Simulation summary

## ZrPdAg in P63/mmc
r²SCAN results
mean Bader charge (Zr): 1.70 e
mean Bader charge (Pd): -1.23 e
mean Bader charge (Ag): -0.48 e

## Eu2AmMoO6 in P-1
r²SCAN+U results
mean Bader charge (Eu): 1.78 e
mean Bader charge (Am): 2.07 e
mean Bader charge (Mo): 2.31 e
mean Bader charge (O): -1.32 e